DFT results

CsTe$_{5}$UZr(011) surface [Pmma, #51], Te-terminated, with U beneath / r2SCAN+rVV10 / moment within spheres of topmost atoms (U): 2.39 μB
hexagonal FeGe [P6/mmm], (0001) surface, ending in half a plane of Ge over Fe3Ge / r2SCAN meta-GGA / tensile surface stress averaged over directions: 2.2 N/m
Ba$_{2}$V$_{0.75}$Fe$_{0.25}$O$_{4}$ [P2$_{1}$/c, #14], random solid solution / HSE06 hybrid DFT / calculated band gap: 2.08 eV
nowackiite (As$_{4}$Cu$_{6}$S$_{12}$Zn$_{3}$), lithium dopant on a zinc site (Li$_{\mathrm{Zn}}$), in the growth regime where the defect forms most readily / r2SCAN with HSE06 band edges / formation energy with Fermi level at valence band top (charge 0): 0.16 eV / formation energy with Fermi level at valence band top (charge -1): 0.23 eV
AgCu2TaSe4 [P-42m], Ti on Ta's site, in the growth that favours it most / r2SCAN+rVV10 with HSE06 band edges / formation energy with Fermi level in mid gap: 0.08 eV
BiGaO$_{6}$Te [P312, #149], oxygen vacancy defect (Vac$_{\mathrm{O}}$), in the growth regime where the defect forms most readily / r2SCAN with HSE06 band edges (remark: further charges may be stable) / formation energy with Fermi level at valence band top (charge +2): -1.05 eV / formation energy with Fermi level at valence band top (charge +1): 0.33 eV / formation energy with Fermi level at valence band top (charge 0): 1.38 eV
Bi$_{2}$PdPtSr(010) surface [P2$_{1}$/m, #11], Bi2PdPtSr-terminated, with Bi2PdPtSr beneath / r2SCAN+rVV10 / work function: 3.94 eV
BClN$_{2}$Sr$_{2}$(100) surface [Pnma, #62], Cl-terminated, with Sr beneath / r2SCAN meta-GGA / outer atoms move out from slab middle (Cl): 0.29 Å
Sc3Fe2Si3 [Cmcm], (100) surface, ending in Sc3Fe2Si3 over Sc3Fe2Si3 / r2SCAN meta-GGA / tensile surface stress averaged over directions: 0.8 N/m
Ca$_{2}$N$_{3}$Nb [C2/c, #15], nitrogen vacancy defect (Vac$_{\mathrm{N}}$), site (0.14, 0.44, 0.06), multiplicity 8, Wyckoff letter f / r2SCAN with HSE06 band edges (remark: further charges may be stable) / unpaired electrons (charge +3): 0.00 / unpaired electrons (charge +2): 1 / unpaired electrons (charge +1): 0.00
Sr2RhSbO6 [P21/c], (001) surface, ending in 2 O over RhSb, from the bulk band edges / HSE06 hybrid DFT / ionization energy: 5.95 eV
wurtzite AlN [P63mc], Hf on Al's site next to a vacancy of Al / r2SCAN meta-GGA / transition level above valence band (+2/+1): -0.45 eV / transition level above valence band (+1/0): 0.58 eV / transition level above valence band (0/-1): 1.47 eV / transition level above valence band (-1/-2): 1.93 eV